Simulation summary

transition state in the aqueous cleavage of the Ge-Si bond of Ge(OH)-Si at a corner of a ten-atom cage cut from silicon and capped with H, as on a (111) face, with Si elsewhere (a cluster model of SiGe) by HF2⁻, 3 further explicit waters, etchant at 1 mol/L, direct path with no adduct; at this point: Ge-F forms, Ge-Si breaks and 2 H transfers / ωB97M-V/SMD//B3LYP-D4 / q_IAO(central Ge): 0.89 e / intrinsic atomic orbital (IAO) charge of the departing silicon: -0.20 e / Ge-F Wiberg bond order (forming bond): 0.60
second TS of F⁻-induced Ge–Si bond scission in aqueous GeH2(SiH3)-SiH3 (a molecular model of SiGe), 1 further explicit water, etchant at 1 mol/L, direct path with no adduct; at this point: H transfer / ωB97M-V/SMD//B3LYP-D4 / q_IAO(central Ge): 0.69 e / intrinsic atomic orbital (IAO) charge of the departing silicon: -0.02 e
the intermediate in the aqueous cleavage of the Ge-Ge bond of Ge(GeH3)3-GeH3 (a cluster model of germanium) by water (helped by H3PO4), 3 further explicit waters, etchant at 1 mol/L, direct path with no adduct; at this point: with the bond broken and a new group on the center / ωB97M-V/SMD//B3LYP-D4 / q_IAO(central Ge): 0.38 e / intrinsic atomic orbital (IAO) charge of the departing germanium: -0.32 e / Wiberg bond order (WBO) of the new germanium–oxygen bond: 0.57
the third intermediate in the aqueous oxidation of the Ge-Si bond of GeH(OH)2-SiH3 (a cluster model of SiGe) by H2O2 with F⁻, 3 further explicit waters, etchant at 1 mol/L, its parts already together, multistep oxidation; at this point: with the bond broken and nothing in its place / ωB97M-V/SMD//B3LYP-D4 / q_IAO(central Ge): 0.45 e / intrinsic atomic orbital (IAO) charge of the departing silicon: 1.07 e